## interstitial Rh in amorphous Sc2O3, charge state +1, averaged over cells
r²SCAN+rVV10 on r²SCAN geometries results
remark: not checked against measurements; a learned potential made the glass; the glass settles at the lowest site, which raises the barrier
barrier to diffuse 10 Å from its lowest-energy site: 2.80 eV

## MoP (P-6m2), interstitial sodium
r2SCAN results
Na Bader charge: 0.68 e
magnetic moment on the Na atom: 0 μ_B
V_rel: 16.7 Å3
shortest Na-P interatomic distance: 2.18 Å
shortest Na-Mo interatomic distance: 2.54 Å

## diamond (C), substitutional bismuth atom, charge-neutral, 1 unpaired spin
PBEsol results
remark: from a small supercell, whose images affect the defect strongly
separation between the bismuth atom and each of its 4 nearest carbon atoms: 1.96 Å
longitudinal force constant ΦL(Bi–C) for the 4 C atoms nearest to Bi: 30.4 eV/Å²

## TiO2 (P4_2/mnm), rutile-type structure, shear on (001) along [010], other stresses relaxed
r2SCAN results
remark: past the first instability in r2SCAN
interatomic distance of the most elongated Ti-O neighbor pair at 24.5% applied shear strain: 2.015 Å
interatomic distance of the most elongated Ti-O neighbor pair at 28% applied shear strain: 2.038 Å
interatomic distance of the most elongated Ti-O neighbor pair at 31.5% applied shear strain: 2.085 Å
interatomic distance of the most elongated Ti-O neighbor pair at 33.2% applied shear strain: 2.130 Å

## wurtzite ZnO (P63mc), Cu on Zn's site next to Mg on Zn's site, charge 0, spin 1/2, about C1 symmetry, nucleus: O with 3 Zn at 1.96 to 1.97 Å and 1 Cu at 1.99 Å, 1.99 Å from the atom with the most spin
HSE06 results
¹⁷O HFC principal value Aii (lowest in magnitude): -0.58 MHz
intermediate-magnitude principal value of the ¹⁷O hyperfine tensor: -1.51 MHz
¹⁷O A-tensor eigenvalue of largest magnitude: -17.6 MHz
core-polarization contribution to the ¹⁷O isotropic hyperfine coupling constant: 4.09 MHz

## amorphous oxide with a metal composition of In:Ga:Zn = 3:2:1, In atom (neighbours O at 2.03, 2.07, 2.20 and 2.21 Å; H at 1.86 Å; nearest metal Ga at 3.10 Å; 1.86 Å from the defect) at interstitial H (charge -1; as H on metal; nearest metals In at 1.9 Å, In at 2.2 Å, In at 2.7 Å, In at 2.8 Å and Ga at 2.9 Å)
LAK on r²SCAN geometries results
remark: such values missed their lab check, which had only other elements; a learned potential made the glass; usually not the lowest form at this charge; the sign means little, as η is near 1
¹¹⁵In nuclear quadrupole coupling constant (C_Q): 236 MHz
electric field gradient asymmetry parameter: 0.94

## one F atom replacing one O atom in amorphous In-Ga-Zn oxide (In:Ga:Zn atomic ratio 2:1:1), oxygen position formerly bound to one gallium (1.87 Å) and two indium atoms (2.05, 2.14 Å)
DD-PBE0 results
remark: a learned potential made the glass; not checked against measurements; one site in one model
Fermi level, counted upwards from the conduction band minimum, at which the ion takes two electrons and parts into a neutral O vacancy and a distant ion (charge +1): 0.19 eV

## diffusion of the pair of substitutional As and a vacancy on Si sites along the (113) twin boundary in C54 TiSi2, conventional cell with a the shortest and c the longest edge
PBEsol results
remark: not checked against measurements
energy barrier to migration along [1-10]: 1.38 eV
in-plane hopping barrier perpendicular to [1-10]: 1.82 eV
lowest-direction migration energy relative to bulk: 0.60 eV
migration barrier in the easiest direction minus the bulk's, plus the segregation energy: -1.36 eV

## AlN (P6_3mc), ordered alloy formed by replacing 1 out of every 8 Al atoms with Be, wurtzite, charge-neutral Al7BeN8 supercell, space group P3m1, uniaxial tension along [0001], other stress components relaxed
r2SCAN results
remark: the cell distorts with no load, and only one orientation of that was followed
lateral strain ε_lat normal to the plane containing the load axis and [2-1-10] at 1% longitudinal tensile strain: -0.2 %
lateral strain ε_lat normal to the plane containing the load axis and [2-1-10] at 2.5% longitudinal tensile strain: -0.4 %
lateral strain ε_lat normal to the plane containing the load axis and [2-1-10] at 5% longitudinal tensile strain: -0.7 %
lateral strain ε_lat normal to the plane containing the load axis and [2-1-10] at 7.5% longitudinal tensile strain: -1.0 %
lateral strain ε_lat normal to the plane containing the load axis and [2-1-10] at 10% longitudinal tensile strain: -1.2 %
lateral strain ε_lat normal to the plane containing the load axis and [2-1-10] at 12.5% longitudinal tensile strain: -1.3 %

## otherwise H-covered Si(110), reaction I* + H* → HI(g) (recombinative desorption) at two top atoms that face each other across a trough (Ge-I and Ge-H), 1.25 nm² cell
RPBE//r²SCAN+rVV10 results
remark: not checked against measurements
reaction energy ΔEr to the isolated products: 2.00 eV

## bare Ni(111) surface, ordered monolayer of the amine C18H39N (R-NH2 → RNH2*, R = octadecyl)
rev-vdW-DF2 results
remark: not checked against measurements; a small difference, which magnifies errors
ΔE_rxn per additional molecule for a coverage change from 3.85 to 4.81 nm⁻² (exothermic if negative): -2.2 eV
ΔE_rxn per additional molecule for a coverage change from 4.81 to 5.50 nm⁻² (exothermic if negative): -1.8 eV

## decomposition of SiH3CH3* to SiH2CH3* + H* over Co/Si-terminated CoSi(100) in the presence of coadsorbed CH2CHCH2 (3.4 nm⁻²), cell cross-section 1.17 nm^2
optB88-vdW//rev-vdW-DF2 results
remark: the same calculation in rev-vdW-DF2 missed its lab check on clean surfaces' barriers; the barrier may be too high, as the path starts above the reactants' lowest state; the layer rearranges into a higher form than its reference, and a lower one may exist
ETS relative to the gas-phase reactant: -0.24 eV
TS energy shift, covered minus clean surface, gas-referenced: 0.64 eV

## perovskite (BaZrO3)_8 containing 1 substitutional Ce at Zr positions, R-3, relaxed at zero stress, pseudocubic axes a ≤ b ≤ c, monodomain, mechanically clamped response at 0 K
r²SCAN+rVV10 with PBEsol's Born charges and ε∞ results
remark: not checked against measurements
effective dielectric constant along the c axis over a ±1 MV/cm field range: 47.6
induced dipole moment per unit volume along c in a 1 MV/cm field: 4.12 μC/cm²
stored energy density ∫E dP from 0 to 1 MV/cm along c: 2.05 J/cm³

## monoclinic HfO2 (P2_1/c), tin–nitrogen defect pair (Sn_Hf–N_i), charge +2, spin 1/2, about C1 symmetry, nucleus: Hf with 7 O at 2.02 to 2.24 Å and 1 N at 2.60 Å, 2.6 Å from the atom with the most spin
r²SCAN on HSE06 geometries results
N↑ − N↓ in the atom's Voronoi cell: 0.002 electrons

## Ru diffusion along the Σ5 (210)[001] symmetric tilt grain boundary in fcc Cu
r2SCAN results
remark: this method missed its lab check
Ru_Cu–V_Cu pair migration barrier along [001]: 0.67 eV
Ru_Cu–V_Cu pair migration barrier along [1-20]: 0.83 eV
Em^[001] (Ru interstitial/interstitialcy): 1.22 eV
Em^[1-20] (Ru interstitial/interstitialcy): 1.53 eV

## reaction Mo((CH3)3CN)2(N(CH3)2)2* → Mo((CH3)3CN)2(N(CH3)2)* + N(CH3)2* on Si-terminated tetragonal MoSi2(112) precovered with 3.6 I per nm², cell cross-section 1.65 nm^2
RPBE//rev-vdW-DF2 results
remark: the clean surface was searched harder than the layer; no saddle was found on the path; it binds differently on the clean surface
change in peak energy of the proposed reaction pathway from the clean surface, both referenced to the gas phase: 2.20 eV

## fluorinated α-Al2O3(0001) with 10.2×10¹⁴ F/cm², ligand transfer F* + BBr3 → Br* + BFBr2, which hands Br to a top Al atom (originally bonded to 2 O and 2 F), 1.37 nm^2 surface supercell
r²SCAN+rVV10 results
remark: this method missed its lab check on barriers; no saddle was found; the starting site has a lower form
activation energy from the initial state: 0.00 eV
overall activation barrier including product desorption (maximum energy increase from any state to a subsequent one): 0.49 eV

## the reaction Si2H6* → 2 SiH3* on Ir(111) precovered with 2.5 Me-amd per nm², 1.61 nm² cell, Me-amd: N,N'-dimethylacetamidinate
harmonic transition-state theory on r²SCAN+rVV10//rev-vdW-DF2 results
remark: the same calculation in rev-vdW-DF2 missed its lab check on clean surfaces' barriers; it may split as it lands; the path may rise further; only an estimate, as no saddle converged
base-10 logarithm of the forward reaction rate constant in s⁻¹ at 200 °C: 6.2
base-10 logarithm of the forward reaction rate constant in s⁻¹ at 300 °C: 7.0
base-10 logarithm of the forward reaction rate constant in s⁻¹ at 400 °C: 7.6

## HfAl3 (I4/mmm), freestanding 0.77-nm-diameter nanowire oriented along the [001] direction, tI8 D0₂₂ lattice, 24 atoms per period along the axis, as Al18Hf6
RPBE on rescaled r²SCAN geometries results
remark: this method missed its lab check on elements' work functions; partly reconstructed from the ideal cut
electron work function: 3.67 eV

## aqueous cleavage of the Si-Si bond of Si(OH)2-Si on an edge of a ten-atom silicon cage capped with H, as on a (100) face (a cluster model of silicon), by F⁻ with NH4⁺, 3 more waters included explicitly, 1 mol dm⁻³ etchant with its components already associated, proceeds associatively
B3LYP-D4/C-PCM results
remark: this method missed its lab check
free-energy increase ΔG at 25 °C between the two states identified by ωB97M-V as setting the barrier: 53.5 kJ mol⁻¹

## F-covered Rh(111) at a coverage of 8.0 F atoms/nm², starting from the clean surface, reaction F(g) → F(surface), 0.75 nm^2 surface supercell
rev-vdW-DF2//r²SCAN+rVV10 results
remark: r2SCAN+rVV10 missed its lab check; r2SCAN+rVV10's magnetism here may be an artefact
mean energy change of the reaction on going from zero to this coverage: -3.64 eV

## wurtzite BeO, missing oxygen atom, spin magnetic moments of 1 and 0 μB in charge states +1 and 0, respectively
DD-r²SCAN results
remark: such barriers missed their lab check, and real ones can be far lower
hole capture barrier Eb (classical, CCD, initial charge state q = 0): 1.64 eV
hole capture barrier from Marcus theory (initial charge state 0): 1.66 eV

## Nb4N3 (I4/mmm), interstitial silicon
r2SCAN results
Si Bader charge: -0.80 e
magnetic moment on the Si atom: 0 μ_B
V_rel: 13.3 Å3
shortest Si-Nb interatomic distance: 2.34 Å

## perovskite (BaTiO3)_8 containing 2 substitutional Pb at Ba positions, stress-free SQS, one configuration, sp. gr. Cm, pseudocubic c ≥ b ≥ a
PBEsol results
remark: the same calculation in r2SCAN+rVV10 missed its lab check; the cell is polar, so this may be a frozen ferroelectric's response
frequency of the soft mode polarized along a: 53 cm^-1
soft-mode wavenumber along b: 53 cm^-1
soft-mode frequency (E ∥ c): 53 cm^-1
relative weight of the soft mode in the phonon part of the permittivity (E ∥ a): 0.10
proportion of the ionic dielectric response along b arising from the soft phonon: 0.10
soft-mode fraction of the ionic dielectric constant along c: 0.33

## β-Si3N4(0001) with 6.0 NH2 and 6.0 NH per nm², after 4.0 exchanges per nm² of NH2 for F, one impact of a neutral 50 eV Ar atom, incident along the normal, on a line that passes 1.43 Å from F 0.2 Å below the top and 1.64 Å from H 0.8 Å below the top, slab at 0 K, depths below the host's highest atom, negative above it
r²SCAN molecular dynamics results
remark: one trajectory, not a mean
E_kin of the projectile at 0.8 fs: 50.03 eV
E_kin of the projectile at 5 fs: 49.90 eV
E_kin of the projectile at 9.2 fs: 48.83 eV
E_kin of the projectile at 13.4 fs: 44.39 eV
E_kin of the projectile at 17.8 fs: 35.78 eV
E_kin of the projectile at 23.7 fs: 16.15 eV

## amorphous oxide with a metal composition of In:Ga:Zn = 1:2:1, Ga atom (neighbours O at 1.85, 1.88 and 1.93 Å; nearest metal Ga at 3.09 Å; 1.75 Å from the defect) with the most spin in its sphere at an O vacancy holding one H (charge 0; as H on metal; the missing O was bonded to 1 In, 2 Ga and 1 Zn; nearest metals Ga at 1.8 Å, In at 1.9 Å, Zn at 2.6 Å, Ga at 2.6 Å and In at 3.6 Å)
HSE06 on r²SCAN geometries results
remark: a learned potential made the glass; this form is never the stable one in HSE06
local s spin magnetization inside the PAW sphere: 0.088 electrons
p component of the local spin magnetization in the PAW sphere: 0.089 electrons
d component of the site-projected spin magnetisation (PAW sphere): 0.008 electrons

## amorphous SiO2 surface carrying 4.1 × 10¹⁴ OH/cm², band of the rock of CH3 bonded to N (the 2nd highest in wavenumber of 4 such; one mode per cell) at the reacting site after the step O-H* + SiMe2(NMe2)2 → O-SiMe(NMe2)2* + CH4, supercell cross-section 1.5 nm²
r²SCAN+rVV10 results
remark: such values missed their lab check in r2SCAN+rVV10; one small patch, and a learned potential made the glass; the product may have lower forms
harmonic vibrational wavenumber ν̃: 1267 cm^-1

## hydrogen interstitial (H_i) in amorphous In-Mg oxide with In:Mg = 5:1, 145-atom supercell, sample 2
HISS results
remark: a learned potential made the glass; not checked against measurements
energy below the CB edge at which the formation energies of the most stable +1 site and the most stable -1 site cross (hydride only for charge -1): -0.88 eV
E_CBM − ε(+1/-1), each charge state in its own ground-state site: -0.38 eV

## the reaction Rh(CH2CHCH2)(CO)2* → Rh(CO)2* + CH2CHCH2* on Si-terminated MnP-type RhSi(011) (axes b < a < c) precovered with 7.6 I per nm², 1.58 nm² cell
harmonic transition-state theory on RPBE//rev-vdW-DF2 results
remark: the surface itself rearranges; the layer rearranges into a higher form than its reference, and a lower one may exist; only an estimate, as no saddle converged; may be too fast, as any rise to the separated fragments isn't counted
log10 of the reactive uptake coefficient at 300 °C, excluding site blocking by the layer: -47.0

## tetragonal TiSrO3, cadmium incorporated on the titanium sublattice, spin magnetic moments of 1 and 0 μB in charge states -1 and -2, respectively
HISS results
remark: one charge is never the lowest (negative U); depends on the cell's size; may include a distortion of the host itself; such barriers missed their lab check, and real ones can be far lower
ΔEb for electron capture, q = -1 (classical, from potential energy curves along the configuration coordinate): 0.35 eV

## GaSb (F-43m), Zn_Ga at the Sb core of the 90° Shockley partial dislocation, Burgers vector 1/6⟨112⟩, line along ⟨110⟩, glide plane (111), core structure: glide set, with the double-period reconstruction, one defect per 17.3 Å of line
HSE06 on r²SCAN geometries results
remark: the same calculation in r2SCAN missed its lab check in Si; includes the potential of a charged line, which depends on the cell; an electronic state is unsure
defect–dislocation interaction energy, attraction counted as positive, Fermi energy 0.1 eV above the valence band edge: 0.45 eV
defect–dislocation interaction energy, attraction counted as positive, Fermi energy 0.58 eV above the valence band edge: 0.45 eV

## Al3Ti (I4/mmm), D0₂₂, [001] uniaxial-stress tension (transverse and shear stresses zero)
r2SCAN results
remark: this method missed its lab check; in r2SCAN an instability sets in before the peak
theoretical tensile strength, taken at the first true-stress peak: 27.6 GPa
ideal strength to Young's modulus ratio: 0.124